Simulation summary

compound	system	theory	mean distance between bonded gallium and chlorine atoms [Å]	minimum intermolecular Cl–Cl distance [Å]	minimum intermolecular H–H distance [Å]	shortest Cl···H contact between neighbouring molecules [Å]	shortest Ga···Cl contact between neighbouring molecules [Å]
solid Ga2Cl4H2	molecular crystal, space group C2/c, 2 formula units per primitive cell	rev-vdW-DF2	2.296	3.59	2.43	3.09	3.25